First-principles data

1. Mn on the Sc sublattice at the Σ3 (112)[1-10] symmetric tilt GB of Cu3Au-structured Al<sub>3</sub>Sc, replacing Sc at the most open boundary site, coverage of one solute atom per 1.64 nm²: r2SCAN (remark: not checked against measurements) segregation energy from a substitutional site in bulk Al3Sc (negative if bound) -0.63 eV